Computed values

## HfTaS2Te2 in P3m1, neutral Hf antisite on the Ta site (HfTa), supercell of 24 atoms
r2SCAN+D3(BJ)-ATM results
mean density of states in a window of roughly ±0.4 eV centred on EF: 0.400 states/eV per atom

## K7TaAs4 in Pmn2_1, neutral As vacancy (VAs) (6-fold site), 24-atom supercell, elemental reference states
hybrid DFT (HSE06) results
formation energy: 3.43 eV

## Mg3Zn4S5Se2 in R3m, neutral Cu interstitial defect (Cu_i), 42-atom supercell, elemental reference states
PET-OMat-S (machine-learned potential) results
formation energy: 1.78 eV

## CdZnO2 in I-42d, Al on the Zn site (AlZn), sublattice concentration 1/8
hybrid DFT (HSE06) results
remark: doubtful: it includes the strain energy of another functional's geometry
substitutional energy: -3.74 eV